L12 Pd3Ti [No. 221], +1.5% equibiaxial strain in (111), other strain components zero
functional: HISS
calculated E_g: 0.00 eV

rhombohedral VTaSr3O8 [No. 160], same cell size and shape as Sr3VAsO8
functional: r2SCAN+D3(BJ)-ATM
calculated E_g: 4.22 eV

trigonal In6P3NSb2 [No. 156]
functional: HISS
calculated E_g: 0.00 eV

C15 Cr2Ti, -3% (001) biaxial strain
functional: DFT-r2SCAN
calculated E_g: 0.00 eV

tetragonal Zn2IrAg [No. 119]
functional: DFT-HSE06
calculated E_g: 0.00 eV

monoclinic Hg2CdMg3Te6 [No. 12]
functional: DSH
calculated E_g: 1.62 eV

In3P2Sb [I-4m2], at 2 GPa
functional: DFT-HSE06
calculated E_g: 0.79 eV

D03 GaFe3 [No. 225], +6.75% [001]/[110] shear strain
functional: DFT-HSE06
calculated E_g: 0.00 eV

PbGaAlSe4 [P4/nbm]
functional: RS-DDH
calculated E_g: 1.89 eV

orthorhombic GaRu3NbTi [No. 38]
functional: HISS
calculated E_g: 0.00 eV

tetragonal SnSrNa2S4 [No. 121]
functional: TASK
calculated E_g: 3.48 eV
experiment: SnSrNa2S4 (trigonal, R3c): band gap 3.12 eV

TiCu2 [P4/nmm]
functional: DFT-HSE06
calculated E_g: 0.00 eV

monoclinic CoFe2 [No. 12]
functional: DFT-PBEsol
calculated E_g: 0.00 eV

tetragonal GaAsO4 [No. 82], same cell size and shape as AlAsO4
functional: DFT-HSE06
calculated E_g: 5.66 eV

In2Al2As3Sb [R3m], +3% uniaxial strain along [1-100], other dimensions held
functional: DFT-HSE06
calculated E_g: 0.00 eV

orthorhombic AuPt2Y2 [No. 71]
functional: DFT-HSE06
calculated E_g: 0.00 eV